DFT results

Mn2NiRh5 (Pbam) by r2SCAN → Mn 3d PDOS at EF (states/eV/Mn atom) 0.47, Ni 3d PDOS at EF (states/eV/Ni atom) 1.01, Rh 4d PDOS at EF (states/eV/Rh atom) 0.96
Ba2Mg16In (R3m) by r2SCAN → bulk resistivity times mean free path along the axis where the product is largest 30.0 ×10⁻¹⁶ Ω m²
BaRh2Sn2 (I4/mmm) by r2SCAN → shear modulus G 34.0 GPa, modulus of elasticity 87.1 GPa, negative ratio of transverse to axial strain 0.28, density 7.94 g/cm³, bulk modulus B 62.8 GPa, universal anisotropy index A^U 0.90
NASICON-type silver zirconium phosphate by r2SCAN → P–O nearest-neighbor distance 1.53 Å, Zr–O nearest-neighbor distance 2.05 Å, Ag–O nearest-neighbor distance 2.58 Å